Simulation summary

## orthorhombic divanadium pentoxide [Pnma, #62]
G0W0 with the Bethe-Salpeter equation (from r2SCAN) results
lowest G₀W₀-BSE excitation energy at Q = 0: 2.63 eV
theoretical binding energy of the exciton associated with the optical gap: 1.22 eV

## LaAuO3 [Pnma]
G0W0 with the Bethe-Salpeter equation (from r2SCAN) results
lowest G₀W₀-BSE excitation energy at Q = 0: 2.14 eV
theoretical binding energy of the exciton associated with the optical gap: 0.66 eV